ScCuS2 (R-3m) by mBEEF (remark: doubtful: it includes the strain energy of another functional's geometry) => formation energy per atom -1.39 eV per atom